Calculated properties

At the PET-OMAD-S (machine-learned potential) level, Sc6Al2CN [Fm-3m] shows a volume of 17 Å³/atom. According to vdW-DF3-opt1, MgScNO [P4/mmm] has a volume of 10 Å³/atom. At the rMS-RPBEl level, BaSrZn2 [P4/mmm] shows a volume of 33 Å³/atom. At the r2SCAN meta-GGA level, BSi2P [I-42d] shows a volume of 15 Å³/atom.